First-principles data

Crystal  Symmetry  Theory  Result
C18H12Cl2N2O4  P-1, no. 2  r²SCAN+rVV10  electrons per atom (filled shells, C 2p) 2.4; band centre from the valence band top (filled shells, C 2p) -5.98 eV; electrons per atom (filled shells, H 1s) 0.6; band centre from the valence band top (filled shells, H 1s) -7.11 eV; electrons per atom (filled shells, O 2p) 4.6; band centre from the valence band top (filled shells, O 2p) -3.71 eV
InB3O6  Ibam  DFT-r2SCAN  electrons per atom (filled shells, O 2p) 4.9; band centre from the valence band top (filled shells, O 2p) -3.58 eV
hafnium iron palladium antimonide Hf2FePdSb2  I-42d, no. 122  DFT-r2SCAN  electrons per atom (filled shells, Sb 5s) 1.5; band centre from the valence band top (filled shells, Sb 5s) -10.25 eV; electrons per atom (filled shells, Sb 5p) 3.6; band centre from the valence band top (filled shells, Sb 5p) -3.66 eV
silver palladium gold oxide AgPd2AuO4  P2/m, no. 10  DFT-r2SCAN  electrons per atom (filled shells, Ag 4d) 9.8; band centre from the Fermi level (filled shells, Ag 4d) -2.98 eV; electrons per atom (filled shells, Pd 4d) 8.2; band centre from the Fermi level (filled shells, Pd 4d) -3.50 eV; electrons per atom (filled shells, Au 5d) 9.4; band centre from the Fermi level (filled shells, Au 5d) -3.51 eV